compound, symmetry, method, computed Eg^dir [eV]
CsBr2F, #26, r²SCAN, 2.63
GaAsBr, #164, r²SCAN+rVV10, 0.68
HfOS, P213, HSE06, 4.78
Cs2LiScI6, P-3m1, HSE06, 3.27